formula; space group; method; net spin moment [μB per atom]
LiBe2(BO3)F2; R32; r2SCAN+rVV10; 0.00
C4H3ON; P-1; r2SCAN+rVV10; 0.00
NaCuF4; I4/mcm; DFT (r2SCAN); 0.00
Pt2SeS3; R-3m; r2SCAN+rVV10; 0.00